{"compound": "Y3Si5/Si interface at a doping concentration of 3 × 10²⁰ cm⁻³", "method": "LDA", "electron Schottky barrier [eV]": 0.0193, "interfacial work of separation [J/m^2]": 2.96, "depth of the Fermi level in the slab's own bands [eV]": 0.00, "log10 of the n-type specific contact resistance [Ω cm²]": -9.38, "log10 of ρc for the p-type contact [Ω cm²]": -8.60}